Simulation summary

DFT (r2SCAN) gives the (001) surface of Cs10As2S8BrCl3 (space group Cm) a γ_surf of 0.18 J/m^2. DFT (PBEsol) predicts that Sc5SiSe4 (space group I4/m) has a calculated band-gap energy of 0.00 eV.